{"compound": "TaMoS₂Se₂", "space_group": "P3m1", "system": "neutral tantalum vacancy, periodic cell with 24 atoms", "method": "PBE", "remark": "doubtful", "density of states N(E) averaged over approximately E_F ± 0.4 eV [states/eV per atom]": 0.248}